double perovskite Ba₂ScTaO₆ [Fm-3m] by r2SCAN => highest lattice vibrational frequency 812 1/cm, phonon band center 301 1/cm, Debye temperature θD from the average phonon frequency 577 K, widest phononic band gap 140 1/cm, ZPE 55.9 meV atom⁻¹, specific heat at constant volume at 298 K 0.342 kJ/(kg K)
ordered Ba₁.₅Ca₀.₅SnO₃ [P-3m1], n-type carriers by r2SCAN + SOC => Seebeck coefficient α for a doping density of 1e+18/cm³ at 300 K -505 uV/K, Seebeck coefficient α for a doping density of 1e+19/cm³ at 300 K -310 uV/K, Seebeck coefficient α for a doping density of 1e+20/cm³ at 300 K -144 uV/K, Seebeck coefficient α for a doping density of 1e+21/cm³ at 300 K -67 uV/K
Ba₄MnGa₂S₆F₄ [Cmce] by r2SCAN => linear strain along a (%) per 1% increase in volume 0.30, per cent change in b-axis length for a unit-cell volume change of 1 per cent 0.26, Δc/c (%) per 1% ΔV/V 0.44
Na₂HPO₄·H₂O [P-1], p-type conduction by r2SCAN + SOC (remark: The holes are so heavy that they may hop rather than move in bands, which the calculation assumes) => Seebeck coefficient α for a doping density of 1e+18/cm³ at 300 K 807 uV/K, Seebeck coefficient α for a doping density of 1e+19/cm³ at 300 K 609 uV/K, Seebeck coefficient α for a doping density of 1e+20/cm³ at 300 K 410 uV/K, Seebeck coefficient α for a doping density of 1e+21/cm³ at 300 K 209 uV/K
CaCu₅ [P6/mmm] by r2SCAN => TCR at 300 K 0.36 % per K, volume resistivity at 77 K 0.98 μΩ cm, resistivity of a 8 nm nanowire along the most favorable of the three axes at 300 K 10 μΩ cm, current-weighted carrier mean free path ℓ (300 K) 17 nm, Drude scattering time τ at 300 K 19 fs, κe (Wiedemann–Franz, 300 K) 120 W m⁻¹ K⁻¹
Ca₆HfO₈ [Fm-3m] by r2SCAN => ⟨ħω_LO⟩ 71 meV
langasite-type Ba₃Ga₂Ge₄O₁₄, at 300 K by r2SCAN => lattice thermal conductivity (kL) 4.1 W m⁻¹ K⁻¹, phonon thermal conductivity of the isotopically pure crystal 4.1 W m⁻¹ K⁻¹, lattice thermal conductivity at a grain size of 100 nm 2.6 W m⁻¹ K⁻¹, lattice heat diffusivity 1.8 mm²/s, constant-volume heat capacity 2.24 MJ/(m³ K), heat-capacity-weighted phonon–phonon linewidth in per cent of frequency 1.9
Mg(ClO₄)₂ [P2₁/c] by r2SCAN => specific heat at constant volume at 298 K 0.776 kJ/(kg K)
ordered Cd₀.₂₅Zn₀.₇₅O [Pmn2₁] by r2SCAN => minimum Zn–O interatomic distance 1.96 angstrom, minimum Cd–O interatomic distance 2.18 angstrom
ZnMo₂O₄ [Fd-3m] by r2SCAN+U => specific heat at constant volume at 298 K 0.419 kJ/(kg K)
ordered In₀.₅Al₀.₅N [Pmc2₁] by r2SCAN => F_vib including zero-point energy at 50 K 79 meV atom⁻¹, F_vib including zero-point energy at 100 K 78 meV atom⁻¹, F_vib including zero-point energy at 200 K 71 meV atom⁻¹, F_vib including zero-point energy at 298 K 58 meV atom⁻¹, F_vib including zero-point energy at 600 K -16 meV atom⁻¹, F_vib including zero-point energy at 1000 K -167 meV atom⁻¹
La₂ScInO₆ [P2₁/c], at 600 K by r2SCAN => a-axis κph within one 100 nm crystallite 1.9 W m⁻¹ K⁻¹, phonon thermal conductivity in the b direction inside one 100 nm grain 1.7 W m⁻¹ K⁻¹, lattice thermal conductivity along the c axis within a single 100 nm grain 1.8 W m⁻¹ K⁻¹